{"compound": "Rb4CdP2", "space_group": "R-3m", "method": "PBEsol+D3(BJ)", "electron effective mass [electron masses]": 0.27}
{"compound": "AgCaCu", "space_group": "Imma", "method": "MACE-MPA-0 (machine-learned potential)", "shear modulus (Hill average) [GPa]": 21.31, "Young's modulus (Hill average) [GPa]": 56.18, "Poisson's ratio (Hill average)": 0.318, "longitudinal speed of sound in a polycrystal [km/s]": 3.728, "transverse speed of sound in a polycrystal [km/s]": 1.924, "elastic Debye temperature [K]": 234.9}
{"compound": "RbHS (rubidium hydrosulfide)", "space_group": "P2_1/m", "system": "under biaxial strain of -0.75% in the (010) plane", "method": "r2SCAN+D3(BJ)-ATM", "lowest optical phonon at the zone centre (negative if imaginary) [cm⁻¹]": 34.75, "mean electronic relative permittivity": 2.698, "long-wavelength refractive index (mean over directions)": 1.643}
{"compound": "tetragonal silicon disulfide", "space_group": "I-42d", "system": "under uniaxial strain of +1% in the [100] direction", "method": "PET-OMat-S (machine-learned potential)", "energy relative to the unstrained cell [meV/atom]": 0.215, "uniaxial stress, positive in tension [GPa]": 0.300}
{"compound": "Ge2LaMgRu2", "space_group": "P4mm", "method": "hybrid DFT (HSE06)", "formation energy [eV per atom]": -0.68}
{"compound": "Ta2HfMoP4", "space_group": "P3m1", "method": "DFT (r2SCAN)", "remark": "doubtful", "resistivity from phonons at 300 K (in the basal plane) [μΩ cm]": 39.98, "resistivity from phonons at 300 K (along c) [μΩ cm]": 77.42, "electron-phonon coupling constant λ": 0.200, "electrons' mean free path at 300 K [nm]": 9.358}
{"compound": "Se4V", "space_group": "P4/mcc", "system": "fixed NbSe4 cell", "method": "SG4", "density of states within about 0.2 eV of the Fermi level [states/eV per atom]": 0.335}
{"compound": "SnB2TiO6", "space_group": "R-3", "method": "DFT-PBEsol", "hole mass (harmonic mean over directions) [m_e]": 1.039, "shear modulus (Hill average) [GPa]": 52.53, "Young's modulus (Hill average) [GPa]": 137.4, "elastic constant C11 [GPa]": 275.1, "elastic constant C12 [GPa]": 85.07}